DFT results

Hg$_{2}$MoO$_{2}$F$_{4}$ in C2
functional: r²SCAN+rVV10
heat of formation: -1.96 eV/atom